{"formula": "Mn2PtS6", "sg": "C2/m, no. 12", "xc": "r2SCAN+rVV10", "Curie Weiss temperature [K]": 96}
{"formula": "La3OsO8", "sg": "P-1, no. 2", "xc": "r2SCAN", "Curie Weiss temperature [K]": -49}
{"formula": "Mg3NiCl8", "sg": "R-3m, no. 166", "xc": "r2SCAN+U+rVV10", "Curie Weiss temperature [K]": -15}
{"formula": "RbGd2F7", "sg": "Cmmm", "xc": "r2SCAN", "Curie Weiss temperature [K]": -1.4}